Calculated properties

Formula & Space group & Case & Theory & Remark & Result \\
\hline
Si (elemental silicon) & Fd$\bar{3}$m & C on an interstitial site at the Shockley partial with a 90° angle between Burgers vector and dislocation line, Burgers vector 1/6⟨112⟩, line along ⟨110⟩, glide plane (111), core structure: glide set, with the double-period reconstruction, one defect per 15.4 Å of line & HSE06 on r2SCAN geometries & the same calculation in r2SCAN missed its lab check & defect–dislocation interaction energy at defect charge q = 0, with attraction counted as positive 1.87 eV; defect–dislocation interaction energy at defect charge q = +1, with attraction counted as positive 1.70 eV \\
amorphous In-Ga mixed oxide with a molar In-to-Ga ratio of 1:1 & - & O atom (bonded to 1 In and 2 Ga at 1.83 to 2.12 Å), undefected host, quenched structure no. 4 & r2SCAN with semicore states & such values missed their lab check; a learned potential made the glass & C_Q(¹⁷O) 6.10 MHz \\
hydroxylated monoclinic ZrO$_{2}$($\bar{1}$11) facet bearing 4.5 bridging OH groups per square nanometer & - & reaction OH* + aniline → NHPh* + H2O, simulation cell cross-section 1.33 nm² & rev-vdW-DF2//r2SCAN+rVV10 & r2SCAN+rVV10 missed its lab check on barriers & transition-state energy referenced to the reactants at infinite separation -0.97 eV \\
low-density a-InGaZnO$_{4}$ model with ρ = 5.53 g·cm⁻³ & - & O atom (bonded to 2 Ga and 1 Zn at 1.87 to 1.94 Å), undefected host, quenched structure no. 4 & r2SCAN with semicore states & such values missed their lab check; a learned potential made the glass & C_Q(¹⁷O) 5.40 MHz \\